## CdSb2PbO6 [R3, no. 146]
GGA-PBEsol results
lowest optical phonon at the zone centre (negative if imaginary): 71.05 cm⁻¹
mean electronic relative permittivity: 5.942
long-wavelength refractive index (mean over directions): 2.438

## Sr3Al2As3P [C2, no. 5], uniaxial strain ∥ [100]: -2.4%
HSE06 results
lowest optical phonon at the zone centre (negative if imaginary): 57.14 cm⁻¹

## MgZrIrMn [F-43m]
HSE06 results
lowest optical phonon at the zone centre (negative if imaginary): 118.0 cm⁻¹

## MgZn5S4Te2 [P3m1]
PET-MAD-S 1.6 (machine-learned potential) results
lowest optical phonon at the zone centre (negative if imaginary): 25.52 cm⁻¹
mean lattice thermal conductivity at 300 K: 7.084 W/(m K)
lattice thermal conductivity across the c axis at 300 K: 8.332 W/(m K)
lattice thermal conductivity along the c axis at 300 K: 4.588 W/(m K)
mean lattice thermal conductivity at 300 K with a single isotope of each element: 7.338 W/(m K)

## CaNiGeSi2 [I4mm]
GGA-PBEsol results
lowest optical phonon at the zone centre (negative if imaginary): 118.6 cm⁻¹

## ordered Ge0.5Sn0.5S1.5Te0.5 [P3m1, no. 156]
r2SCAN+D3(BJ) results
lowest optical phonon at the zone centre (negative if imaginary): 26.60 cm⁻¹

## TiPd2Zn [P4/mmm, no. 123]
PET-OMAD-S (machine-learned potential) results
lowest optical phonon at the zone centre (negative if imaginary): 111.9 cm⁻¹

## ZrNi2Cu [I-4m2, no. 119]
GGA-PBEsol results
lowest optical phonon at the zone centre (negative if imaginary): 150.8 cm⁻¹
resistivity from phonons at 300 K (in the basal plane): 6.539 μΩ cm
resistivity from phonons at 300 K (along c): 19.56 μΩ cm
electron-phonon coupling constant λ: 0.139
electrons' mean free path at 300 K: 19.07 nm

## Mg2PbGeSb4 [I-4]
r²SCAN results
lowest optical phonon at the zone centre (negative if imaginary): 40.47 cm⁻¹

## AsNO [P3_2, no. 145]
r²SCAN results
lowest optical phonon at the zone centre (negative if imaginary): 139.8 cm⁻¹
mean electronic relative permittivity: 4.134
long-wavelength refractive index (mean over directions): 2.033
birefringence (extraordinary less ordinary index): 0.062

## ordered YSc0.5In0.5N2 [Cmmm, no. 65], uniaxial strain ∥ [010]: -1%
r²SCAN results
lowest optical phonon at the zone centre (negative if imaginary): 94.96 cm⁻¹

## SrSn4 [I4/mmm, no. 139]
HSE06 results
lowest optical phonon at the zone centre (negative if imaginary): 35.02 cm⁻¹